Computed values

r²SCAN+rVV10 run on pseudomorphic Re on Pt(100) (remark: this method missed its lab check on wetting) finished: formation energy per atom of monolayer 1 relative to the unstrained bulk metal (negative = wetting) = 0.97 eV, differential formation energy per atom of monolayer 2 (reference: unstrained bulk metal) = -0.27 eV, differential formation energy per atom of monolayer 3 (reference: unstrained bulk metal) = 0.02 eV, first-monolayer wetting energy per unit area relative to the bulk metal (negative = wetting) = 2.02 J m-2, binding energy per atom of the first monolayer relative to free atoms (positive = bound) = 6.99 eV, first-monolayer subsurface energy relative to the surface overlayer, per atom (negative if burial is favoured) = -1.57 eV
PBEsol run on pseudomorphic Mo/V(100) (remark: the same calculation in r2SCAN+rVV10 missed its lab check on wetting) finished: formation energy per atom of monolayer 1 relative to the unstrained bulk metal (negative = wetting) = 0.23 eV, differential formation energy per atom of monolayer 2 (reference: unstrained bulk metal) = 0.16 eV, differential formation energy per atom of monolayer 3 (reference: unstrained bulk metal) = 0.22 eV, first-monolayer wetting energy per unit area relative to the bulk metal (negative = wetting) = 0.43 J m-2, binding energy per atom of the first monolayer relative to free atoms (positive = bound) = 6.89 eV, first-monolayer subsurface energy relative to the surface overlayer, per atom (negative if burial is favoured) = -0.20 eV
rev-vdW-DF2 run on pseudomorphic Ni/Al(110) (remark: the same calculation in r2SCAN+rVV10 missed its lab check on wetting; includes a change of the substrate itself; a form with a torn or sheared substrate is lower) finished: formation energy per atom of monolayer 1 relative to the unstrained bulk metal (negative = wetting) = -0.51 eV, differential formation energy per atom of monolayer 2 (reference: unstrained bulk metal) = 0.75 eV, first-monolayer wetting energy per unit area relative to the bulk metal (negative = wetting) = -0.71 J m-2, first-monolayer subsurface energy relative to the surface overlayer, per atom (negative if burial is favoured) = -0.13 eV
RPBE run on pseudomorphic Ag/Ta(100) (remark: the same calculation in r2SCAN+rVV10 missed its lab check on wetting) finished: formation energy per atom of monolayer 1 relative to the unstrained bulk metal (negative = wetting) = -0.55 eV, differential formation energy per atom of monolayer 2 (reference: unstrained bulk metal) = -0.16 eV, differential formation energy per atom of monolayer 3 (reference: unstrained bulk metal) = 0.05 eV, first-monolayer wetting energy per unit area relative to the bulk metal (negative = wetting) = -0.79 J m-2, binding energy per atom of the first monolayer relative to free atoms (positive = bound) = 2.57 eV, first-monolayer subsurface energy relative to the surface overlayer, per atom (negative if burial is favoured) = 2.38 eV
rev-vdW-DF2 run on pseudomorphic Ru/Mo(110) (remark: the same calculation in r2SCAN+rVV10 missed its lab check on wetting) finished: formation energy per atom of monolayer 1 relative to the unstrained bulk metal (negative = wetting) = -0.01 eV, differential formation energy per atom of monolayer 2 (reference: unstrained bulk metal) = 0.52 eV, differential formation energy per atom of monolayer 3 (reference: unstrained bulk metal) = 0.31 eV, first-monolayer wetting energy per unit area relative to the bulk metal (negative = wetting) = -0.03 J m-2, binding energy per atom of the first monolayer relative to free atoms (positive = bound) = 7.17 eV, first-monolayer subsurface energy relative to the surface overlayer, per atom (negative if burial is favoured) = 0.44 eV
r²SCAN+rVV10 run on pseudomorphic Zn on Mg(0001) (remark: this method missed its lab check on wetting) finished: formation energy per atom of monolayer 1 relative to the unstrained bulk metal (negative = wetting) = 0.45 eV, differential formation energy per atom of monolayer 2 (reference: unstrained bulk metal) = 0.19 eV, differential formation energy per atom of monolayer 3 (reference: unstrained bulk metal) = 0.15 eV, first-monolayer wetting energy per unit area relative to the bulk metal (negative = wetting) = 0.83 J m-2, binding energy per atom of the first monolayer relative to free atoms (positive = bound) = 1.23 eV, first-monolayer subsurface energy relative to the surface overlayer, per atom (negative if burial is favoured) = -0.32 eV
PBEsol run on pseudomorphic Ru overlayer on clean TaC(100) (remark: the same calculation in r2SCAN+rVV10 missed its lab check on wetting) finished: formation energy per atom of monolayer 1 relative to the unstrained bulk metal (negative = wetting) = 1.13 eV, differential formation energy per atom of monolayer 2 (reference: unstrained bulk metal) = 0.59 eV, differential formation energy per atom of monolayer 3 (reference: unstrained bulk metal) = 0.31 eV, first-monolayer wetting energy per unit area relative to the bulk metal (negative = wetting) = 1.82 J m-2, binding energy per atom of the first monolayer relative to free atoms (positive = bound) = 6.64 eV
rev-vdW-DF2 run on pseudomorphic Ta film on monolayer MoS2 (remark: the same calculation in r2SCAN+rVV10 missed its lab check on wetting) finished: formation energy per atom of monolayer 1 relative to the unstrained bulk metal (negative = wetting) = 1.90 eV, differential formation energy per atom of monolayer 2 (reference: unstrained bulk metal) = -0.08 eV, differential formation energy per atom of monolayer 3 (reference: unstrained bulk metal) = 0.14 eV, first-monolayer wetting energy per unit area relative to the bulk metal (negative = wetting) = 3.49 J m-2, binding energy per atom of the first monolayer relative to free atoms (positive = bound) = 6.36 eV
rev-vdW-DF2 run on pseudomorphic Rh/Ni(110) (remark: the same calculation in r2SCAN+rVV10 missed its lab check on wetting) finished: formation energy per atom of monolayer 1 relative to the unstrained bulk metal (negative = wetting) = 0.25 eV, differential formation energy per atom of monolayer 2 (reference: unstrained bulk metal) = 0.34 eV, first-monolayer wetting energy per unit area relative to the bulk metal (negative = wetting) = 0.46 J m-2, binding energy per atom of the first monolayer relative to free atoms (positive = bound) = 5.86 eV, first-monolayer subsurface energy relative to the surface overlayer, per atom (negative if burial is favoured) = -0.07 eV
r²SCAN+rVV10 run on epitaxial Co film lattice-matched in plane to bare Ti-terminated TiN(111) (remark: this method missed its lab check on wetting; the slab's magnetism may be an artefact; the reference is hcp Co, though this method puts fcc lower) finished: formation energy per atom of monolayer 1 relative to the unstrained bulk metal (negative = wetting) = 0.16 eV, differential formation energy per atom of monolayer 2 (reference: unstrained bulk metal) = 0.51 eV, differential formation energy per atom of monolayer 3 (reference: unstrained bulk metal) = 0.49 eV, first-monolayer wetting energy per unit area relative to the bulk metal (negative = wetting) = 0.33 J m-2
rev-vdW-DF2 run on pseudomorphic Ir on Fe(100) (remark: the same calculation in r2SCAN+rVV10 missed its lab check on wetting) finished: formation energy per atom of monolayer 1 relative to the unstrained bulk metal (negative = wetting) = -0.04 eV, differential formation energy per atom of monolayer 2 (reference: unstrained bulk metal) = 0.33 eV, differential formation energy per atom of monolayer 3 (reference: unstrained bulk metal) = -0.06 eV, first-monolayer wetting energy per unit area relative to the bulk metal (negative = wetting) = -0.07 J m-2, binding energy per atom of the first monolayer relative to free atoms (positive = bound) = 7.74 eV, first-monolayer subsurface energy relative to the surface overlayer, per atom (negative if burial is favoured) = 0.00 eV
PBEsol run on pseudomorphic Ta/Ir(111) (remark: the same calculation in r2SCAN+rVV10 missed its lab check on wetting) finished: formation energy per atom of monolayer 1 relative to the unstrained bulk metal (negative = wetting) = -0.05 eV, differential formation energy per atom of monolayer 2 (reference: unstrained bulk metal) = 0.21 eV, differential formation energy per atom of monolayer 3 (reference: unstrained bulk metal) = 0.41 eV, first-monolayer wetting energy per unit area relative to the bulk metal (negative = wetting) = -0.13 J m-2, binding energy per atom of the first monolayer relative to free atoms (positive = bound) = 8.98 eV, first-monolayer subsurface energy relative to the surface overlayer, per atom (negative if burial is favoured) = -0.94 eV